compound  space group  theory  V/N [A^3/atom]
Ba₂HfS₅  P1̄  r2SCAN meta-GGA  26.9
Ca10As2S7  P21/c  r2SCANh  24.6